Calculated properties

Within r²SCAN+rVV10, a V_S–O complex near the a-SiO2/1L-MoS2 interface (1.5 Å into the monolayer MoS2 from interface 1) (remark: one site in one model; a broken-symmetry spin state; not checked against measurements) is found to have an E_b (>0 bound, free O atom reference) with E_F at the CBM of ML MoS2 of 6.73 eV.
a C dangling bond with three Si neighbors and an added O atom near the polar 4H-SiC/SiO2 interface (0.9 Å into the 4H-SiC from interface 2, the C face, (000-1), of 4H-SiC against SiO2) was studied in HSE06 hybrid DFT (remark: one site in one model; the site was built around H, so may be tight; a lower structure may be missing; not checked against measurements), where its detachment energy of oxygen as a free atom, with the charge state staying at +1 equals 4.42 eV, its detachment energy of oxygen as a free atom, with the charge state staying at 0 equals 3.76 eV, its binding energy relative to an isolated O atom (positive if bound) with the Fermi level at the 4H-SiC valence band maximum equals 4.28 eV and its BE w.r.t. free O atom (positive = bound, midgap E_F in 4H-SiC) equals 3.76 eV.
Within r2SCAN meta-GGA, an As vacancy with added O near the interface of Al2O3 on cation-terminated In0.5Ga0.5As(001) (2.0 Å into the In0.5Ga0.5As from interface 1, the upper cation-terminated (001) face of In0.5Ga0.5As against Al2O3) (remark: one site in one model; includes a wider rearrangement of the stack; not checked against measurements) is found to have a detachment energy of oxygen as a free atom, with the charge state staying at +1 of 6.07 eV, a detachment energy of oxygen as a free atom, with the charge state staying at 0 of 5.70 eV, a detachment energy of oxygen as a free atom, with the charge state staying at -1 of 5.67 eV, a binding energy with respect to free atomic oxygen (positive if favorable) for a Fermi level at the In0.5Ga0.5As valence band edge of 6.07 eV, an O binding energy relative to the gas-phase atom (positive when bound, E_F midway between the VBM and CBM of In0.5Ga0.5As) of 6.07 eV and an O removal energy referenced to the free atom at E_F = E_v + E_g of In0.5Ga0.5As (positive if bound) of 6.07 eV.
a Ga dangling bond (backed by three N) with added O near the interface of Si3N4 on the polar faces of GaN (0.6 Å into the GaN from interface 1, the Ga face, (0001), of GaN against Si3N4) was studied in r2SCAN meta-GGA (remark: one site in one model; the site was built around H, so may be tight; a lower structure may be missing; the passivant also bonds to other atoms; not checked against measurements), where its binding energy with respect to free atomic oxygen (positive if favorable) for a Fermi level at the GaN valence band edge equals 3.73 eV and its O binding energy relative to the gas-phase atom (positive when bound, E_F midway between the VBM and CBM of GaN) equals 6.10 eV.
a Si dangling bond (backed by three O) with added O near the interface of SiO2 on Si(110) (4.3 Å into the amorphous SiO2 from interface 2) was studied in HSE06 hybrid DFT (remark: one site in one model; the site was built around H, so may be tight; a lower structure may be missing; not checked against measurements), where its detachment energy of oxygen as a free atom, with the charge state staying at 0 equals 4.97 eV, its detachment energy of oxygen as a free atom, with the charge state staying at -1 equals 6.97 eV, its O detachment energy to a free atom (electron chemical potential at the Si valence band top, positive if bound) equals 4.12 eV, its oxygen binding energy referenced to the free atom for a Fermi level in the middle of the silicon band gap (positive when bound) equals 5.24 eV and its E_bind (isolated O atom reference, E_F = E_CBM(Si), > 0 if bound) equals 6.08 eV.